compound, theory, remark, energy relative to ½ N2 (at its deepest site) [eV], energy relative to an adatom on the pristine sheet (at its deepest site) [eV]
one N atom on free-standing single-layer 1H-MoS2 bearing one top-face O-for-S substitution, HSE06-D3(BJ) on r2SCAN+rVV10 geometries, barely checked against measurements; bonds of the sheet break open, 3.68, -0.15
one N atom on freestanding h-BN monolayer with a V_B defect having its 3 rim sites occupied by substitutional O, RPBE-D3(0) on r2SCAN+rVV10 geometries, barely checked against measurements; bonds of the sheet break open; a lower state that displaces an atom of the sheet isn't counted, 4.26, -0.36